First-principles data

PBEsol predicts that ZrFe2Ge in Fm-3m, No. 225 has a lowest q = 0 optical phonon frequency ν_opt (minus sign if imaginary) of 207.0 cm⁻¹.
MACE-MPA-0 (machine-learned potential) gives AgCuIn2Se4 in I-42m, No. 121 a lowest q = 0 optical phonon frequency ν_opt (minus sign if imaginary) of 37.16 cm⁻¹.